Task: estimate the r2SCAN ΔSCF on r2SCAN+rVV10 geometries result for a surface Ga atom (bonded to 3 As, and to O of the adsorbate; 0.2 Å below the adsorbate-free surface's top heavy atom) beside the adsorbed product of the step H2O → OH* + H* (H2O dissociates at a bond to H) on bare GaAs(110) (coverage 0.74 per nm²) (remark: its lab check passed, but had no case like this; its calibration, in a metal, may not carry over; the product may have lower forms).
Answer: Ga 2p3/2 core-level binding energy (CLBE, from the surface's pre-adsorption vacuum level, aligned to one measured peak) 1121.60 eV

Q: What does HSE06 ΔSCF on r2SCAN+rVV10 geometries give for a surface Ga atom (bonded to 3 N, and to C of the adsorbate; 0.1 Å above the adsorbate-free surface's top heavy atom) beside intact adsorbed AlMe3 on bare, unpassivated (10-10) GaN (adsorbed at an areal density of 1.01/nm²) (remark: its lab check passed, but had no case like this; partly dissociated, with a bond stretched by over 18%; its calibration, in a metal, may not carry over; at best metastable, as a reacted form is lower)?
A: The Ga 2p3/2 core-level binding energy (CLBE, from the surface's pre-adsorption vacuum level, aligned to one measured peak) is 1121.28 eV.

Q: What does HSE06 ΔSCF on r2SCAN+rVV10 geometries give for a Ga atom (bonded to 3 C, and to O of the surface) of intact adsorbed GaMe3 on AlN(10-10) surface with every topmost Al capped by one OH and every topmost N by one H (adsorbed at an areal density of 1.08/nm²) (remark: its lab check passed, but had no case like this; the surface is metastable, as it has a lower form; its calibration, in a metal, may not carry over)?
A: The Ga 2p3/2 core-level binding energy (CLBE, from the surface's pre-adsorption vacuum level, aligned to one measured peak) is 1121.02 eV.

Q: What does PBEsol ΔSCF on r2SCAN+rVV10 geometries give for a Ga atom (bonded to 3 C, and to O of the surface) of intact adsorbed GaMe3 on α-quartz SiO2(10-10) with 7.6 vicinal silanols per nm² (coverage 0.76 per nm²) (remark: its lab check passed, but had no case like this; its calibration, in a metal, may not carry over)?
A: The Ga 2p3/2 core-level binding energy (CLBE, from the surface's pre-adsorption vacuum level, aligned to one measured peak) is 1121.90 eV.